Computed values

triclinic C₁₆H₁₁ClO (space group No. 1), under uniaxial strain of +0.75% in the [010] direction by r2SCAN+rVV10 → hole effective mass (harmonic mean over directions) 2.584 m0, strain energy 0.013 meV atom⁻¹, stress along the uniaxial loading direction (positive for tension) 0.073 GPa
cubic In₃AlO (space group No. 221) by mBEEF → ΔEf -0.1 eV atom⁻¹
hexagonal Y₃Co₂Zn₄ (space group No. 174) by AM05 (remark: doubtful: it includes the strain energy of another functional's geometry) → ΔEf -0.2 eV atom⁻¹
cubic Pb₃SiO (space group No. 221) by LAK → mean density of states in a window of roughly ±0.2 eV centred on EF 0.201 states/eV per atom